Computed values

Within DFT-HSE06, the (110) surface of rock-salt BaTe (space group Fm-3m) (4.9 Å film) is found to have a calculated minimum direct band gap of 3.154 eV.